r2SCAN meta-GGA predicts that Ca2PdAlO6 (space group P21/c, monoclinic) has an incompressibility of 179 GPa.
r²SCAN shifted to the HSE06 gap predicts that BaAl4O7 (space group Pnma, orthorhombic) has a refractive index n along [100] at λ = 589 nm of 1.64, a refractive index along the b axis at 589 nm of 1.64 and a refractive index n in the crystallographic c direction at λ = 589 nm of 1.65.
r²SCAN+U predicts that Ag2NiSnF8 (space group P2/m) has a me* (5° from [101]) of 0.51 mₑ, an electron mass parallel to the b-axis of 0.55 mₑ and a me* (11° from [10−1]) of 0.65 mₑ.
r2SCAN meta-GGA predicts that CaLaNi17 (space group R3m) has a Ca 3d PDOS at EF (states/eV/Ca atom) of 0.12, a La 5d PDOS at EF (states/eV/La atom) of 0.22, a La 4f PDOS at EF (states/eV/La atom) of 0.038 and a Ni 3d PDOS at EF (states/eV/Ni atom) of 0.95.
r2SCAN meta-GGA predicts that Zr6CO2N3 (space group C2/m) has a reflectance (λ = 450 nm) of 64 %, a reflectance (λ = 550 nm) of 75 %, a reflectance (λ = 633 nm) of 80 % and a reflectance (λ = 650 nm) of 80 %.
r²SCAN+U gives Tl2BaNp3O12 (space group C2/m, monoclinic) an atomic volume of 17.8 A^3/atom.
r²SCAN+rVV10 predicts that AgCuHgI4 (space group P222) has a formation enthalpy of -0.26 eV/atom.
r2SCAN meta-GGA predicts that Mg2ZnF6 (space group P-3m1, trigonal) has a G of 40.6 GPa, an E of 104 GPa, a Poisson ratio (ν) of 0.28, a crystallographic density Dx of 3.75 g/cc, an incompressibility K of 73.4 GPa and a universal anisotropy index A^U of 0.58.
r²SCAN+rVV10 gives Y4PdTe2Se (space group P2/m, monoclinic) an average partial charge on yttrium by Bader partitioning of 1.70 e, an average partial charge on palladium by Bader partitioning of -2.26 e, an average partial charge on tellurium by Bader partitioning of -1.46 e and an average partial charge on selenium by Bader partitioning of -1.61 e.
r²SCAN+rVV10 gives BaErCuSe3 (space group Cmcm, orthorhombic) a ⟨V_Bader⟩(Ba) of 26.3 Å^3, a ⟨V_Bader⟩(Er) of 15.2 Å^3, a ⟨V_Bader⟩(Cu) of 14.3 Å^3 and a ⟨V_Bader⟩(Se) of 31.5 Å^3.
r2SCAN meta-GGA predicts that Y2Pt5Cu2Zn (space group P4/mbm) has a n(Y 4d) per atom summed over filled states of 2.1, an EF-referenced center of mass of the occupied Y 4d partial DOS of -3.48 eV, a n(Pt 5d) per atom summed over filled states of 9.1, an EF-referenced center of mass of the occupied Pt 5d partial DOS of -3.34 eV, a n(Cu 3d) per atom summed over filled states of 9.7 and an EF-referenced center of mass of the occupied Cu 3d partial DOS of -3.29 eV.
r2SCAN meta-GGA gives Co2NiIrAl4 (space group R-3m, rhombohedral) a Co-site Vzz of 0.10 ×10²¹ V/m², an electric field gradient asymmetry η at the cobalt nucleus of 0.01, an abs(CQ) for Co of 1.00 MHz, a Co NQR frequency ν_NQR (highest line) of 0.215 MHz, a Ni-site Vzz of -1.58 ×10²¹ V/m² and an electric field gradient asymmetry η at the nickel nucleus of 0.45.
r2SCAN meta-GGA predicts that Ba2Pd4Zn3In (space group P-4m2) has a plasma energy ħω_p of 3.74 eV, an rms band velocity at the Fermi level of 4.97 ×10⁵ m/s, a resistivity–mean free path product (ρλ) of 19.6 ×10⁻¹⁶ Ω m², a smallest principal plasma frequency of 2.82 eV, a largest principal value of ωp of 4.13 eV and a ρλ along the most favorable axis of 16.4 ×10⁻¹⁶ Ω m².
r²SCAN+U predicts that Ba2FeNbO6 (space group P-3m1) has a C11 of 250 GPa, a C12 of 90.4 GPa, a C13 of 83.0 GPa, a C33 of 280 GPa, a C44 of 61.0 GPa and a C14 of -4.5 GPa.
r2SCAN meta-GGA gives MgGa4Al3 (space group Pmma, orthorhombic) an interband imaginary permittivity ε″ at 0.5 eV of 285, an interband imaginary permittivity ε″ at 0.75 eV of 150, an interband imaginary permittivity ε″ at 1 eV of 98, an interband imaginary permittivity ε″ at 1.25 eV of 63, an interband imaginary permittivity ε″ at 1.5 eV of 41 and an interband imaginary permittivity ε″ at 2 eV of 19.
r2SCAN meta-GGA predicts that ScPd3Zn2 (space group Cmmm, orthorhombic) has an interband imaginary permittivity ε″ at 3 eV of 15 and an interband imaginary permittivity ε″ at 5 eV of 7.7.
r2SCAN meta-GGA gives LiCaSb (space group Pnma) an incompressibility of 38 GPa.
r2SCAN meta-GGA gives La2CoNiSn4 (space group Amm2, orthorhombic) a (ρλ)_max (worst transport axis) of 71.1 ×10⁻¹⁶ Ω m².
r2SCAN meta-GGA gives YNi2Al2 (space group P4/nmm, tetragonal) a G of 27.8 GPa, an E of 77.2 GPa, a Poisson ratio (ν) of 0.39, a crystallographic density Dx of 5.32 g/cc, an incompressibility K of 115 GPa and a universal anisotropy index A^U of 0.62.
r2SCAN meta-GGA gives Cu7Al3 (space group C2/m, monoclinic) a plasma energy ħω_p of 7.94 eV, an rms band velocity at the Fermi level of 10.8 ×10⁵ m/s, a resistivity–mean free path product (ρλ) of 8.69 ×10⁻¹⁶ Ω m², a smallest principal plasma frequency of 7.49 eV, a largest principal value of ωp of 8.19 eV and a ρλ along the most favorable axis of 8.14 ×10⁻¹⁶ Ω m².
r2SCAN meta-GGA gives Tm2Ni12P7 (space group P-6, hexagonal) a formation enthalpy of -0.82 eV/atom.
r²SCAN+rVV10 gives BiSb3Se6 (space group P21/m, monoclinic) an average partial charge on bismuth by Bader partitioning of 1.14 e, an average partial charge on antimony by Bader partitioning of 1.01 e and an average partial charge on selenium by Bader partitioning of -0.69 e.
r2SCAN meta-GGA predicts that Sc2Pd2Si3 (space group Cmcm, orthorhombic) has an average interband ε₂ between 800 and 2500 nm of 26.
r²SCAN+U+rVV10 gives CrPaCl6 (space group C2/m, monoclinic) a normalized first moment of the occupied Cl 3p projected density of states about the VBM of -4.27 eV.